Computed values

When WMoSSe3 (P3m1) is calculated with DFT-LDA, the directional harmonic mean hole mass ⟨1/mh*⟩⁻¹ is 0.926 m_e.
We ran optB86b-vdW on Mg2Hg3S4Se (R3m) and found that its volume is 26 Å³ per atom.
When MgF2 (Imma) (starting from the Imma phase) is calculated with AM05, the calculated Eg (direct) is 6.744 eV. In experiments on MgF2 (P42/mnm), the band gap is 12.0 eV.
We ran DFT (PBE) on ScIn3N4 (Pm-3m) (under biaxial strain of -3% in the (001) plane) and found that its volume is 12 Å³ per atom.
When Ge3Si3N8 (R-3m) is calculated with PET-OMAD-S (machine-learned potential), the heat of formation is -0.7 eV/atom.
When Ag3CuS2 (Ibam) is calculated with DFT-LDA, the conduction-band effective mass is 0.23 m_e.
When MgCdSn2P4 (I-4) (under biaxial strain of +1% in the (001) plane) is calculated with HSE06@PBE, the calculated Eg (direct) is 1.547 eV.
When Mo4S3Se2Te3 (Pm) (under biaxial strain of +3% in the (001) plane) is calculated with PET-OMAD-S+D3(BJ) (machine-learned potential), the strain energy is 20.67 meV atom⁻¹ and the average in-plane normal stress (+ tensile, − compressive) is 5.464 GPa.
We ran r2SCAN meta-GGA on Mn2Pt3Ni3 (P4mm) (remark: doubtful: it includes the strain energy of another functional's geometry) and found that its heat of formation is -0.4 eV/atom.
We ran r2SCAN meta-GGA on NbPbSi2Ge4 (Pm) (remark: doubtful: it includes the strain energy of another functional's geometry) and found that its heat of formation is 0.2 eV/atom.
We ran PET-OMat-S (machine-learned potential) on CdHgSSe (R3m) and found that its volume is 28 Å³ per atom.
We ran rev-vdW-DF2 on Ge2SbGaTe5 (P3m1) and found that its volume is 28 Å³ per atom.
We ran DFT (PBE) on γ′-Ni3Ga (with the lattice vectors of Ni3Si) and found that its lowest zone-centre optic mode frequency (negative when imaginary) is 195.6 cm⁻¹.
We ran r2SCAN+D3(BJ) on Al2PAs (P3m1) (under biaxial strain of +1.2% in the (0001) plane) and found that its strain energy is 3.678 meV atom⁻¹ and its average in-plane normal stress (+ tensile, − compressive) is 2.247 GPa.
When Sr2ZrSnO6 (P4/mmm) is calculated with TPSS, the calculated VBM–CBM gap is 2.5 eV.
When Pb2MgWO6 (Fm-3m) (on the lattice of Ba2MgWO6) is calculated with HSE06 hybrid DFT, the calculated Eg (direct) is 3.686 eV.
We ran DFT (PBEsol) on HfSSe (Pm) (under biaxial strain of -0.5% in the (001) plane) and found that its calculated Eg (direct) is 0.257 eV.
When Ba2SrSi6 (P-3m1) (under biaxial strain of +1.5% in the (10-10) plane) is calculated with DFT (PBEsol), the electronic DOS in a window of about ±0.2 eV centered on the Fermi energy is 0.298 states/eV per atom, the strain energy is 2.988 meV atom⁻¹ and the average in-plane normal stress (+ tensile, − compressive) is 1.378 GPa.
When CsCl-type LiPd (Pm-3m) is calculated with WC, the electronic DOS in a window of about ±0.2 eV centered on the Fermi energy is 0.308 states/eV per atom, the Fermi-surface average of vF is 8.063 10⁵ m/s, the isotropic shear modulus μ (Hill approximation) is 32.82 GPa, the polycrystalline Young's modulus (Hill) is 86.98 GPa, the relative energy vs. the P-6m2 polymorph is 27.80 meV atom⁻¹ and the Voigt-Reuss-Hill Poisson ratio ν_VRH is 0.325.
When LaZn2 (P6/mmm) (under +0.75% shear between [1-100] and [0001]) is calculated with PBE+D3, the electronic DOS in a window of about ±0.2 eV centered on the Fermi energy is 0.844 states/eV per atom, the Fermi-surface average of vF is 3.983 10⁵ m/s, the strain energy is 0.071 meV atom⁻¹ and the stress in shear is 0.148 GPa.
When InAl5N6 (R3) is calculated with SevenNet-l3i5+D3(BJ) (machine-learned potential), the volume is 11 Å³ per atom.
When CaAgNiP2 (I-4m2) is calculated with DFT (PBEsol), the calculated VBM–CBM gap is 0.0 eV.
When WMo3O12 (Pm) is calculated with HSE03, the calculated VBM–CBM gap is 2.4 eV.
We ran rVV10 on WMo3Se4Te4 (Imm2) and found that its first-shell W bond distance (max.) is 2.768 Å.
When CdZnHg2Te4 (P-42m) (+1% uniaxial deformation along [001]) is calculated with Stillinger-Weber (force field) (remark: without LO-TO splitting), the highest-frequency Γ mode without LO–TO splitting is 248 cm⁻¹.
When AlGaO3 (R3c) (under biaxial strain of -2% in the (11-20) plane) is calculated with DFT (PBEsol), the volume is 9 Å³ per atom.
When Si2C3 (I-4m2) (+1.2% uniaxial deformation along [001]) is calculated with r2SCAN meta-GGA, the average Poisson strain is -0.268 %.
When NiCu4 (C2/m) is calculated with DFT-LDA, the volume is 11 Å³ per atom.
We ran GW (G₀W₀@PBEsol) on γ-CuI (F-43m) (under biaxial strain of -1.5% in the (111) plane) and found that its calculated VBM–CBM gap is 2.2 eV. Experiment gives unstrained CuI (γ, zincblende, F-43m) a band gap of 3.12 eV (0 K, direct).
We ran DFT (PBEsol) on B2 MgAu (Pm-3m) and found that its c44 is 58.19 GPa.
When PbTiCSn (P3m1) is calculated with r2SCAN+rVV10 (remark: doubtful: it includes the strain energy of another functional's geometry), the heat of formation is 0.1 eV/atom.
When NiAuAg6In4 (Cm) is calculated with r2SCAN meta-GGA, the electronic DOS in a window of about ±0.4 eV centered on the Fermi energy is 0.328 states/eV per atom.